{"compound": "AuInSn", "space_group": "R-3m", "system": "(11-20) surface, 7.0 Å film", "method": "r²SCAN+SOC", "remark": "doubtful", "DOS near EF (about ±0.2 eV) [states/eV per atom]": 0.431}
{"compound": "Ni2Au3Al3", "space_group": "P4mm", "method": "GGA-PBE", "DOS near EF (about ±0.2 eV) [states/eV per atom]": 0.392}
{"compound": "Cu", "system": "slab cut parallel to the (001) plane, about 7 Å thick", "method": "PBE+D3(BJ)", "DOS near EF (about ±0.2 eV) [states/eV per atom]": 0.349}
{"compound": "epsilon-Cu3Sn", "space_group": "Pmmn", "method": "DFT-LDA", "DOS near EF (about ±0.2 eV) [states/eV per atom]": 0.257}